Calculated properties

Formula	System	Theory	Remark	Result
gadolinium-doped wurtzite GaN (8.33% of cation sites)	(0001) layer biaxially strained by +2%, one Ga44Gd4N48 quasirandom cell, no configurational averaging	HSE06 on r2SCAN+rVV10 geometries	this method missed its lab check; 4f levels left out	calculated VBM–CBM gap (counting any defect levels) 2.88 eV
wurtzite-type Al0.67Sc0.33N doped with calcium on 2.08% of the cation sites and oxygen on 2.08% of the anion sites	no applied stress, one quasirandom Al31Sc16CaN47O supercell, single-domain homogeneous reversal by way of the h-BN-type structure	HSE06 on r2SCAN+rVV10 geometries	-	calculated VBM–CBM gap (at the transition state) 2.96 eV
antipolar Pbca phase of ZrO2 with Co substituted on 3.12% of the cation sites and 1.56% of the O sites vacant for charge compensation	fully relaxed, single Zr31CoO63 SQS	HSE06 on r2SCAN+rVV10 geometries	not checked against measurements	calculated VBM–CBM gap (counting any defect levels) 4.28 eV
t-phase ZrO2 (P42/nmc) with 6.25% La (cation-site basis) and 1.56% compensating O vacancies (O-site basis)	epitaxially strained to the (111) plane of the polar phase at +3% biaxial strain, in its own lowest-energy orientation, single Zr30La2O63 SQS	r²SCAN	not checked against measurements; the tetragonal cell is distorted, and is tetragonal only on average	calculated VBM–CBM gap (counting any defect levels) 4.30 eV
layered hexagonal (held flat) AlN with Mg on 8.33% of the cation sites and Ti on 8.33% of the cation sites	stress-free, one quasi-random Al40Mg4Ti4N48 cell	r2SCAN+rVV10	the same calculation in HSE06 missed its lab check	calculated VBM–CBM gap (counting any defect levels) 1.56 eV
Dy-doped polar orthorhombic ZrO2 (Pca2₁) with Dy on 6.25% of cation sites and charge-compensating vacancies on 1.56% of O sites	fully relaxed, single Zr30Dy2O63 SQS	HSE06 on r2SCAN+rVV10 geometries	not checked against measurements; 4f levels left out	calculated VBM–CBM gap (counting any defect levels) 4.82 eV
Al-doped polar orthorhombic HfO2 (Pca2₁) with Al on 6.25% of cation sites and charge-compensating vacancies on 1.56% of O sites	(001) thin film, in-plane biaxial strain +1%, one Hf30Al2O63 quasirandom supercell, homogeneous ferroelectric switching with the path passing through the tetragonal polymorph	HSE06 on r2SCAN+rVV10 geometries	the tetragonal structure is no minimum here, so the path may pass by others	calculated VBM–CBM gap (at the transition state) 5.35 eV
La-doped polar orthorhombic Hf0.5Zr0.5O2 (Pca2₁) with La on 6.25% of cation sites and charge-compensating vacancies on 1.56% of O sites	(111) layer biaxially strained by +2%, one Hf15Zr15La2O63 quasirandom cell, no configurational averaging	r²SCAN	not checked against measurements	calculated VBM–CBM gap (counting any defect levels) 3.99 eV
polar orthorhombic (Pca21) Hf0.5Zr0.5O2 with Er on 6.25% of the cation sites and compensating vacancies on 1.56% of the O sites	stress-free, one quasi-random Hf15Zr15Er2O63 cell, uniform polarization reversal through the tetragonal structure	HSE06 on r2SCAN+rVV10 geometries	4f levels left out	calculated VBM–CBM gap (at the transition state) 5.32 eV
tetragonal (P42/nmc) ZrO2 co-doped with 12.5 at.% Y and 12.5 at.% Ta (cation basis)	fully relaxed, single Zr24Y4Ta4O64 SQS	HSE06	not checked against measurements	calculated VBM–CBM gap (counting any defect levels) 5.42 eV
polar orthorhombic (Pca21) ZrO2 with Al on 6.25% of the cation sites and Ta on 6.25% of the cation sites	stress-free, one quasi-random Zr28Al2Ta2O64 cell	HSE06 on r2SCAN+rVV10 geometries	not checked against measurements	calculated VBM–CBM gap (counting any defect levels) 5.30 eV
tetragonal (P42/nmc) HfO2 co-doped with 6.25 at.% Gd and 6.25 at.% Ta (cation basis)	fully relaxed, single Hf28Gd2Ta2O64 SQS	LDA	not checked against measurements; the tetragonal cell is distorted, and is tetragonal only on average; 4f levels left out	calculated VBM–CBM gap (counting any defect levels) 3.67 eV